Calculated properties

HSE06-D3(BJ)//r2SCAN+rVV10 run on β-Si3N4(0001) with 6.0 OH and 6.0 NH per nm², carrying the product of O-H* + Ru(EtCp)(dmpd) → O-Ru(EtCp)* + Hdmpd, H2 adsorbed, simulation cell cross-section 1.50 nm² (remark: not checked against measurements; includes a rearrangement of the surface; the reference surface relaxed to a lower form; the slab has a lower form) finished: energy of molecular adsorption, with negative values meaning bound = -0.61 eV
rev-vdW-DF2//r2SCAN+rVV10 run on bare Cu(111), bis(ethylcyclopentadienyl)ruthenium adsorbed on a full inhibitor layer of isopropanol (bound by iPrOH → C3H7O* + ½ H2; 3.4 per nm²), 1.48 nm² cell (remark: not checked against measurements) finished: energy of molecular adsorption, with negative values meaning bound = -0.56 eV
HSE06-D3(BJ)//r2SCAN+rVV10 run on OH-terminated amorphous SiO2 (4.1 OH nm⁻²), HfCl4 adsorbed on a full inhibitor layer of octylphosphonic acid (bound by OctPO3H2 + OH* → PC8H18O3* + H2O; 4.1 per nm²), simulation cell cross-section 1.45 nm² (remark: not checked against measurements; one patch of a glass that a learned potential made; the slab has a lower form) finished: energy of molecular adsorption, with negative values meaning bound = -0.58 eV
rev-vdW-DF2//r2SCAN+rVV10 run on Mo(110) surface covered by half a monolayer of oxygen on triply coordinated sites in a (2×1) pattern, tetrakis(dimethylamido)hafnium adsorbed on a full inhibitor layer of (dimethylamino)trimethylsilane (bound by SiMe3(NMe2) → SiC3H9* + C2H6N*; 1.1 per nm²), less one molecule per cell,, simulation cell cross-section 1.82 nm² (remark: not checked against measurements) finished: energy of molecular adsorption, with negative values meaning bound = -2.66 eV
HSE06-D3(BJ)//r2SCAN+rVV10 run on m-HfO2(-111) with surface hydroxyls present as bridging OH (2.3 nm⁻²) and terminal OH (2.3 nm⁻²), MoO2Cl2 adsorbed on a full inhibitor layer of (dimethylamino)trimethylsilane (bound by SiMe3(NMe2) + H* → SiC3H9* + C2H7N; 3.1 per nm²), less one molecule per cell,, simulation cell cross-section 1.31 nm² (remark: not checked against measurements; the reference layer relaxed to a lower form) finished: energy of molecular adsorption, with negative values meaning bound = -2.15 eV
r2SCAN+rVV10 run on clean (100) surface of TiN, MoO2Cl2 adsorbed on a full inhibitor layer of methanesulfonic acid (bound by MeSO3H → CH3SO3* + ½ H2; 5.6 per nm²), less one molecule per cell,, simulation cell cross-section 1.78 nm² (remark: not checked against measurements; its electronic state is in doubt) finished: energy of molecular adsorption, with negative values meaning bound = -1.89 eV
HSE06-D3(BJ)//r2SCAN+rVV10 run on hydroxylated m-ZrO2(-111) with 4.5 bridging OH/nm², tetrakis(dimethylamido)zirconium adsorbed on a full inhibitor layer of acetylacetone (enol) (bound by Hacac + OH* → C5H7O2* + H2O; 3.0 per nm²), less one molecule per cell,, simulation cell cross-section 1.33 nm² (remark: not checked against measurements; the reference layer relaxed to a lower form) finished: energy of molecular adsorption, with negative values meaning bound = -1.19 eV
optB88-vdW//r2SCAN+rVV10 run on bare Co(0001), MoO2Cl2 adsorbed on a full inhibitor layer of butylphosphonic acid (bound by BuPO3H2 → PC4H10O3* + ½ H2; 5.4 per nm²), less one molecule per cell,, 1.47 nm² cell (remark: not checked against measurements; it binds more strongly between the inhibitors) finished: energy of molecular adsorption, with negative values meaning bound = -0.91 eV
rev-vdW-DF2//r2SCAN+rVV10 run on clean Ru(0001) surface, RuO4 adsorbed on a full inhibitor layer of butanoic acid (bound by nPrCOOH → C4H7O2* + ½ H2; 6.3 per nm²), simulation cell cross-section 1.57 nm² (remark: not checked against measurements; it binds more strongly between the inhibitors; the adsorbed precursor is ionized, so this holds only at about one per cell) finished: energy of molecular adsorption, with negative values meaning bound = -0.72 eV
HSE06-D3(BJ)//r2SCAN+rVV10 run on Si0.5Ge0.5(100) terminated with OH on the Si atom and H on the Ge atom of every dimer, on alternate sides of the row, tricarbonyl(trimethylenemethane)ruthenium adsorbed, simulation cell cross-section 1.22 nm² (remark: not checked against measurements; one random arrangement of the alloy) finished: energy of molecular adsorption, with negative values meaning bound = -0.68 eV
ωB97M-V//r2SCAN+rVV10 run on Si(110), with one H on each top Si atom, (cyclopentadienyl)tris(dimethylamido)hafnium adsorbed, 1.25 nm² cell (remark: not checked against measurements) finished: energy of molecular adsorption, with negative values meaning bound = -0.74 eV
HSE06-D3(BJ)//r2SCAN+rVV10 run on wurtzite CoO(0001) with 5.7 bridging OH per nm² (a model of cobalt's native oxide), MoO2Cl2 adsorbed on a full inhibitor layer of acetylacetone (enol) (bound by Hacac + OH* → C5H7O2* + H2O; 2.8 per nm²), 1.40 nm² cell (remark: not checked against measurements; includes a rearrangement of the surface) finished: energy of molecular adsorption, with negative values meaning bound = -2.46 eV